[r2SCAN+rVV10] HgCa2Cl6 (No. 12): quadrupole coupling size (Hg) = 53.0 MHz, highest NQR line (Hg) = 26.5 MHz
[HSE06 hybrid DFT] NaBr2F8 (No. 97): sizes of the largest moments within atomic spheres (Br) = 0.17 μB
[r2SCAN with HSE06 band edges] alpha-silver aluminum oxide, Fe-for-Al substitution, host decomposition products as atomic reservoirs: formation energy with Fermi level at valence band top (charge +2) = -0.06 eV, formation energy with Fermi level at valence band top (charge +1) = -0.55 eV, formation energy with Fermi level at valence band top (charge 0) = 0.40 eV
[r2SCAN meta-GGA] MgAg3Au2 (Cmmm): field gradient Vzz (Au) = -4.43 ×10²¹ V/m², field gradient's asymmetry (Au) = 0.49